Q: What does DD-PBE0 on HSE06 geometries give for B on Ga's site next to a vacancy of Ga in zinc-blende GaAs in F-43m (charge 0, spin 3/2, about Cs symmetry, nucleus: As with 1 B at 2.13 Å and 2 Ga at 2.49 to 2.50 Å, with the most spin) (remark: the ground state is unsure)?
A: The C_Q(⁷⁵As) is 51.5 MHz and the Voronoi spin population of the atom is 0.499 electrons.